Relaxed structures from a DFT study of the reaction F* + H* → HF(g) (recombinative desorption) at the two atoms of one dimer (Ge-F and Ge-H) on otherwise clean Ge(001)-2×1

They can include metastable forms and reference structures, such as a clean host or a free molecule. Learned potentials proposed many of the starting structures, and made any amorphous part.

A slab (FGe112H33), relaxed in r2SCAN+rVV10 with the first 64 atoms held:
146
Lattice="16.001 0 0 0 16.001 0 0 0 22.5" pbc="T T F"
H 2 0.829 6
H 6 0.829 6
H 10.001 0.829 6
H 14.001 0.829 6
H 2 3.171 6
H 6 3.171 6
H 10.001 3.171 6
H 14.001 3.171 6
H 2 4.829 6
H 6 4.829 6
H 10.001 4.829 6
H 14.001 4.829 6
H 2 7.171 6
H 6 7.171 6
H 10.001 7.171 6
H 14.001 7.171 6
H 2 8.83 6
H 6 8.83 6
H 10.001 8.83 6
H 14.001 8.83 6
H 2 11.172 6
H 6 11.172 6
H 10.001 11.172 6
H 14.001 11.172 6
H 2 12.83 6
H 6 12.83 6
H 10.001 12.83 6
H 14.001 12.83 6
H 2 15.172 6
H 6 15.172 6
H 10.001 15.172 6
H 14.001 15.172 6
Ge 2 2 7
Ge 6 2 7
Ge 10.001 2 7
Ge 14.001 2 7
Ge 2 6 7
Ge 6 6 7
Ge 10.001 6 7
Ge 14.001 6 7
Ge 2 10.001 7
Ge 6 10.001 7
Ge 10.001 10.001 7
Ge 14.001 10.001 7
Ge 2 14.001 7
Ge 6 14.001 7
Ge 10.001 14.001 7
Ge 14.001 14.001 7
Ge 0 2 8.414
Ge 4 2 8.414
Ge 8.001 2 8.414
Ge 12.001 2 8.414
Ge 0 6 8.414
Ge 4 6 8.414
Ge 8.001 6 8.414
Ge 12.001 6 8.414
Ge 0 10.001 8.414
Ge 4 10.001 8.414
Ge 8.001 10.001 8.414
Ge 12.001 10.001 8.414
Ge 0 14.001 8.414
Ge 4 14.001 8.414
Ge 8.001 14.001 8.414
Ge 12.001 14.001 8.414
Ge 4.014 0 9.827
Ge 7.939 0 9.826
Ge 12.011 0 9.828
Ge 15.937 0 9.823
Ge 4.056 3.998 9.82
Ge 7.987 3.998 9.821
Ge 12.059 3.999 9.825
Ge 15.983 4 9.825
Ge 4.011 8 9.825
Ge 7.953 8.001 9.822
Ge 12.023 8 9.822
Ge 15.937 8.001 9.826
Ge 4.056 12.003 9.82
Ge 7.987 12.004 9.822
Ge 12.059 12.001 9.825
Ge 15.984 12.001 9.825
Ge 1.967 0.001 11.145
Ge 2.028 4.002 11.145
Ge 10.025 4.005 11.146
Ge 1.968 8 11.148
Ge 9.983 8.001 11.145
Ge 2.028 12.002 11.145
Ge 10.025 11.998 11.147
Ge 9.966 0 11.155
Ge 5.973 0 11.333
Ge 13.971 0 11.33
Ge 6.026 3.989 11.317
Ge 14.028 4.005 11.332
Ge 5.981 8 11.316
Ge 13.974 8.001 11.337
Ge 6.025 12.01 11.317
Ge 14.028 11.995 11.332
Ge 1.999 2.001 12.533
Ge 10.006 2.006 12.54
Ge 2 6 12.538
Ge 10.043 5.998 12.521
Ge 2.001 10.003 12.535
Ge 10.042 10.003 12.521
Ge 2 14.001 12.535
Ge 10.005 13.997 12.544
Ge 5.998 2 12.796
Ge 14.005 2.001 12.789
Ge 5.978 5.993 12.764
Ge 13.99 5.996 12.8
Ge 5.977 10.006 12.765
Ge 13.99 10.004 12.801
Ge 5.999 13.999 12.794
Ge 14.005 13.999 12.788
Ge 0.089 1.871 14.129
Ge 8.088 1.853 14.137
Ge 3.909 2.13 14.13
Ge 11.922 2.129 14.133
Ge 3.912 5.867 14.134
Ge 11.896 5.904 14.126
Ge 8.085 5.994 14.063
Ge 0.084 6.128 14.127
Ge 0.085 9.87 14.126
Ge 8.084 10.004 14.063
Ge 3.91 10.133 14.132
Ge 11.894 10.098 14.125
Ge 3.912 13.871 14.131
Ge 11.924 13.872 14.135
Ge 0.088 14.126 14.13
Ge 8.086 14.145 14.139
Ge 3.012 -0.001 14.916
Ge 11.02 0 14.918
Ge 9.055 3.938 14.94
Ge 0.987 4.001 14.916
Ge 3.022 7.999 14.921
Ge 0.986 11.996 14.917
Ge 9.054 12.059 14.94
Ge 8.871 7.999 15.257
Ge 11.371 8.001 15.298
Ge 3.379 3.997 15.749
Ge 11.437 4.016 15.742
Ge 0.628 7.999 15.739
Ge 3.378 12.003 15.749
Ge 11.436 11.985 15.742
Ge 0.622 15.999 15.741
Ge 8.629 -0.001 15.751
H 11.774 8.002 16.782
F 8.204 7.999 16.885

A slab (FGe112H33), relaxed in r2SCAN+rVV10 with the first 64 atoms held:
146
Lattice="16.001 0 0 0 16.001 0 0 0 25" pbc="T T F"
H 2 0.829 6
H 6 0.829 6
H 10.001 0.829 6
H 14.001 0.829 6
H 2 3.171 6
H 6 3.171 6
H 10.001 3.171 6
H 14.001 3.171 6
H 2 4.829 6
H 6 4.829 6
H 10.001 4.829 6
H 14.001 4.829 6
H 2 7.171 6
H 6 7.171 6
H 10.001 7.171 6
H 14.001 7.171 6
H 2 8.83 6
H 6 8.83 6
H 10.001 8.83 6
H 14.001 8.83 6
H 2 11.172 6
H 6 11.172 6
H 10.001 11.172 6
H 14.001 11.172 6
H 2 12.83 6
H 6 12.83 6
H 10.001 12.83 6
H 14.001 12.83 6
H 2 15.172 6
H 6 15.172 6
H 10.001 15.172 6
H 14.001 15.172 6
Ge 2 2 7
Ge 6 2 7
Ge 10.001 2 7
Ge 14.001 2 7
Ge 2 6 7
Ge 6 6 7
Ge 10.001 6 7
Ge 14.001 6 7
Ge 2 10.001 7
Ge 6 10.001 7
Ge 10.001 10.001 7
Ge 14.001 10.001 7
Ge 2 14.001 7
Ge 6 14.001 7
Ge 10.001 14.001 7
Ge 14.001 14.001 7
Ge 0 2 8.414
Ge 4 2 8.414
Ge 8.001 2 8.414
Ge 12.001 2 8.414
Ge 0 6 8.414
Ge 4 6 8.414
Ge 8.001 6 8.414
Ge 12.001 6 8.414
Ge 0 10.001 8.414
Ge 4 10.001 8.414
Ge 8.001 10.001 8.414
Ge 12.001 10.001 8.414
Ge 0 14.001 8.414
Ge 4 14.001 8.414
Ge 8.001 14.001 8.414
Ge 12.001 14.001 8.414
Ge 4.014 0 9.827
Ge 7.938 0 9.825
Ge 12.011 0 9.828
Ge 15.937 0 9.823
Ge 4.058 3.998 9.82
Ge 7.987 3.998 9.821
Ge 12.06 3.999 9.825
Ge 15.984 4 9.825
Ge 4.012 8 9.825
Ge 7.952 8 9.822
Ge 12.023 8 9.822
Ge 15.937 8.001 9.825
Ge 4.057 12.003 9.82
Ge 7.988 12.004 9.822
Ge 12.06 12.001 9.825
Ge 15.984 12.002 9.825
Ge 1.967 0.001 11.144
Ge 2.03 4.002 11.144
Ge 10.026 4.006 11.145
Ge 1.968 8.001 11.148
Ge 9.982 8.001 11.145
Ge 2.03 12.003 11.144
Ge 10.026 11.998 11.146
Ge 9.965 0 11.155
Ge 5.973 -0.001 11.333
Ge 13.971 0 11.33
Ge 6.027 3.989 11.317
Ge 14.029 4.005 11.331
Ge 5.982 8 11.317
Ge 13.975 8 11.337
Ge 6.027 12.009 11.317
Ge 14.029 11.996 11.331
Ge 2.001 2.002 12.532
Ge 10.008 2.007 12.539
Ge 2.002 6 12.538
Ge 10.045 5.998 12.522
Ge 2.002 10.004 12.534
Ge 10.045 10.003 12.521
Ge 2.001 14.003 12.535
Ge 10.007 13.996 12.543
Ge 6 2.001 12.796
Ge 14.006 2.001 12.789
Ge 5.981 5.993 12.766
Ge 13.992 5.996 12.799
Ge 5.98 10.006 12.767
Ge 13.992 10.004 12.8
Ge 6 13.998 12.794
Ge 14.006 13.999 12.788
Ge 0.09 1.87 14.129
Ge 8.089 1.853 14.136
Ge 3.91 2.128 14.129
Ge 11.924 2.129 14.133
Ge 3.914 5.865 14.134
Ge 11.898 5.903 14.125
Ge 8.087 5.996 14.065
Ge 0.084 6.128 14.126
Ge 0.086 9.868 14.125
Ge 8.087 10.003 14.065
Ge 3.911 10.131 14.132
Ge 11.897 10.098 14.125
Ge 3.914 13.867 14.132
Ge 11.926 13.871 14.136
Ge 0.089 14.126 14.13
Ge 8.087 14.146 14.138
Ge 11.022 -0.001 14.917
Ge 9.057 3.939 14.938
Ge 0.986 4.001 14.918
Ge 3.018 7.997 14.916
Ge 0.986 11.995 14.916
Ge 9.057 12.059 14.94
Ge 3.013 15.998 14.914
Ge 8.878 7.999 15.259
Ge 11.379 8.001 15.297
Ge 3.379 3.995 15.749
Ge 11.439 4.015 15.744
Ge 0.627 7.998 15.739
Ge 3.379 12 15.749
Ge 11.438 11.984 15.745
Ge 0.623 15.999 15.742
Ge 8.631 -0.001 15.751
H 11.78 8.001 16.782
F 8.226 7.999 16.893

A slab (FGe112H33), relaxed in r2SCAN+rVV10 with the first 64 atoms held:
146
Lattice="16.001 0 0 0 16.001 0 0 0 22.5" pbc="T T F"
H 2 0.829 6
H 6 0.829 6
H 10.001 0.829 6
H 14.001 0.829 6
H 2 3.171 6
H 6 3.171 6
H 10.001 3.171 6
H 14.001 3.171 6
H 2 4.829 6
H 6 4.829 6
H 10.001 4.829 6
H 14.001 4.829 6
H 2 7.171 6
H 6 7.171 6
H 10.001 7.171 6
H 14.001 7.171 6
H 2 8.83 6
H 6 8.83 6
H 10.001 8.83 6
H 14.001 8.83 6
H 2 11.172 6
H 6 11.172 6
H 10.001 11.172 6
H 14.001 11.172 6
H 2 12.83 6
H 6 12.83 6
H 10.001 12.83 6
H 14.001 12.83 6
H 2 15.172 6
H 6 15.172 6
H 10.001 15.172 6
H 14.001 15.172 6
Ge 2 2 7
Ge 6 2 7
Ge 10.001 2 7
Ge 14.001 2 7
Ge 2 6 7
Ge 6 6 7
Ge 10.001 6 7
Ge 14.001 6 7
Ge 2 10.001 7
Ge 6 10.001 7
Ge 10.001 10.001 7
Ge 14.001 10.001 7
Ge 2 14.001 7
Ge 6 14.001 7
Ge 10.001 14.001 7
Ge 14.001 14.001 7
Ge 0 2 8.414
Ge 4 2 8.414
Ge 8.001 2 8.414
Ge 12.001 2 8.414
Ge 0 6 8.414
Ge 4 6 8.414
Ge 8.001 6 8.414
Ge 12.001 6 8.414
Ge 0 10.001 8.414
Ge 4 10.001 8.414
Ge 8.001 10.001 8.414
Ge 12.001 10.001 8.414
Ge 0 14.001 8.414
Ge 4 14.001 8.414
Ge 8.001 14.001 8.414
Ge 12.001 14.001 8.414
Ge 4.065 0 9.823
Ge 7.99 0 9.828
Ge 12.064 0 9.825
Ge 15.988 0 9.826
Ge 4.014 4 9.824
Ge 7.939 3.999 9.824
Ge 12.013 3.997 9.821
Ge 15.942 3.999 9.821
Ge 4.065 8 9.826
Ge 7.98 8.001 9.823
Ge 12.05 8 9.823
Ge 15.99 8.001 9.825
Ge 4.015 12.001 9.824
Ge 7.939 12.002 9.824
Ge 12.014 12.003 9.82
Ge 15.942 12.002 9.821
Ge 2.034 0.003 11.145
Ge 1.969 4.002 11.144
Ge 9.973 4.002 11.143
Ge 2.033 8.003 11.147
Ge 10.02 8 11.147
Ge 1.969 12.003 11.144
Ge 9.975 11.995 11.142
Ge 10.037 -0.001 11.154
Ge 6.03 0 11.331
Ge 14.029 0 11.332
Ge 5.97 4.003 11.329
Ge 13.973 3.993 11.319
Ge 6.029 8 11.338
Ge 14.022 8.001 11.319
Ge 5.97 11.998 11.329
Ge 13.973 12.009 11.319
Ge 1.999 2.003 12.535
Ge 9.993 2.005 12.542
Ge 2 6.001 12.535
Ge 9.959 5.994 12.52
Ge 2.001 10.005 12.537
Ge 9.959 10.006 12.521
Ge 1.999 14.003 12.533
Ge 9.993 13.992 12.537
Ge 5.995 2.001 12.788
Ge 14.002 2.001 12.792
Ge 6.007 5.994 12.798
Ge 14.018 5.995 12.771
Ge 6.007 10.007 12.797
Ge 14.017 10.006 12.77
Ge 5.996 13.999 12.79
Ge 14.001 14 12.793
Ge 3.912 1.871 14.13
Ge 11.915 1.86 14.133
Ge 0.087 2.128 14.13
Ge 8.075 2.132 14.136
Ge 0.087 5.865 14.131
Ge 8.1 5.875 14.122
Ge 11.909 6.022 14.065
Ge 3.915 6.13 14.128
Ge 3.918 9.869 14.129
Ge 11.909 9.98 14.066
Ge 0.087 10.13 14.131
Ge 8.1 10.127 14.123
Ge 0.087 13.868 14.129
Ge 8.079 13.87 14.132
Ge 3.91 14.128 14.129
Ge 11.912 14.142 14.131
Ge 8.978 0.001 14.91
Ge 3.014 4.002 14.917
Ge 10.955 3.951 14.938
Ge 0.987 7.997 14.91
Ge 3.015 11.996 14.916
Ge 10.955 12.051 14.94
Ge 0.986 15.998 14.914
Ge 8.688 8.001 15.225
Ge 11.195 8.001 15.326
Ge 3.375 -0.002 15.743
Ge 11.369 0 15.743
Ge 0.621 3.995 15.747
Ge 3.376 7.999 15.743
Ge 0.621 12 15.747
Ge 8.571 4.007 15.757
Ge 8.57 11.996 15.757
H 11.747 8.001 16.759
F 8.151 7.999 16.903

A slab (FGe112H33), relaxed in r2SCAN+rVV10 with the first 64 atoms held:
146
Lattice="16.001 0 0 0 16.001 0 0 0 25" pbc="T T F"
H 2 0.829 6
H 6 0.829 6
H 10.001 0.829 6
H 14.001 0.829 6
H 2 3.171 6
H 6 3.171 6
H 10.001 3.171 6
H 14.001 3.171 6
H 2 4.829 6
H 6 4.829 6
H 10.001 4.829 6
H 14.001 4.829 6
H 2 7.171 6
H 6 7.171 6
H 10.001 7.171 6
H 14.001 7.171 6
H 2 8.83 6
H 6 8.83 6
H 10.001 8.83 6
H 14.001 8.83 6
H 2 11.172 6
H 6 11.172 6
H 10.001 11.172 6
H 14.001 11.172 6
H 2 12.83 6
H 6 12.83 6
H 10.001 12.83 6
H 14.001 12.83 6
H 2 15.172 6
H 6 15.172 6
H 10.001 15.172 6
H 14.001 15.172 6
Ge 2 2 7
Ge 6 2 7
Ge 10.001 2 7
Ge 14.001 2 7
Ge 2 6 7
Ge 6 6 7
Ge 10.001 6 7
Ge 14.001 6 7
Ge 2 10.001 7
Ge 6 10.001 7
Ge 10.001 10.001 7
Ge 14.001 10.001 7
Ge 2 14.001 7
Ge 6 14.001 7
Ge 10.001 14.001 7
Ge 14.001 14.001 7
Ge 0 2 8.414
Ge 4 2 8.414
Ge 8.001 2 8.414
Ge 12.001 2 8.414
Ge 0 6 8.414
Ge 4 6 8.414
Ge 8.001 6 8.414
Ge 12.001 6 8.414
Ge 0 10.001 8.414
Ge 4 10.001 8.414
Ge 8.001 10.001 8.414
Ge 12.001 10.001 8.414
Ge 0 14.001 8.414
Ge 4 14.001 8.414
Ge 8.001 14.001 8.414
Ge 12.001 14.001 8.414
Ge 4.064 0 9.824
Ge 7.991 0 9.829
Ge 12.064 0.001 9.825
Ge 15.988 0 9.827
Ge 4.015 4.001 9.823
Ge 7.939 3.999 9.825
Ge 12.013 3.998 9.821
Ge 15.942 3.999 9.82
Ge 4.065 8.001 9.827
Ge 7.981 8 9.823
Ge 12.05 8 9.824
Ge 15.99 8.002 9.827
Ge 4.017 12.001 9.824
Ge 7.941 12.001 9.825
Ge 12.015 12.003 9.82
Ge 15.942 12.002 9.822
Ge 2.033 0.003 11.146
Ge 1.97 4.004 11.144
Ge 9.974 4 11.144
Ge 2.034 8.003 11.146
Ge 10.02 7.999 11.147
Ge 1.969 12.003 11.143
Ge 9.976 11.99 11.14
Ge 10.037 15.997 11.156
Ge 6.031 0.001 11.332
Ge 14.029 0.001 11.333
Ge 5.969 4.003 11.329
Ge 13.973 3.993 11.32
Ge 6.03 8 11.337
Ge 14.021 8.003 11.32
Ge 5.971 12 11.329
Ge 13.973 12.01 11.32
Ge 1.999 2.005 12.532
Ge 9.993 2.003 12.543
Ge 2 6.002 12.535
Ge 9.96 5.994 12.519
Ge 1.999 10.005 12.535
Ge 9.961 10.002 12.522
Ge 1.999 14.002 12.533
Ge 9.994 13.986 12.534
Ge 5.994 2.003 12.79
Ge 14.001 2.002 12.792
Ge 6.007 5.994 12.798
Ge 14.018 5.995 12.769
Ge 6.009 10.008 12.795
Ge 14.017 10.007 12.77
Ge 5.999 14 12.789
Ge 14.001 14.001 12.794
Ge 3.909 1.871 14.13
Ge 11.914 1.863 14.134
Ge 0.087 2.128 14.125
Ge 8.075 2.134 14.139
Ge 0.088 5.867 14.13
Ge 8.101 5.875 14.12
Ge 11.91 6.023 14.063
Ge 3.915 6.128 14.128
Ge 3.918 9.869 14.124
Ge 11.908 9.981 14.068
Ge 0.086 10.13 14.13
Ge 8.1 10.126 14.121
Ge 0.087 13.867 14.133
Ge 8.083 13.872 14.126
Ge 3.913 14.129 14.127
Ge 11.911 14.143 14.131
Ge 8.979 0.005 14.909
Ge 3.012 4.002 14.919
Ge 10.956 3.953 14.941
Ge 0.99 7.999 14.909
Ge 3.017 11.996 14.913
Ge 10.955 12.053 14.94
Ge 0.987 15.997 14.914
Ge 8.688 8 15.223
Ge 11.194 8 15.327
Ge 11.366 0.002 15.741
Ge 0.617 3.996 15.743
Ge 3.377 8.001 15.739
Ge 0.623 11.997 15.75
Ge 3.375 15.999 15.742
Ge 8.574 4.01 15.759
Ge 8.572 11.998 15.753
H 11.754 7.998 16.758
F 8.142 7.999 16.898
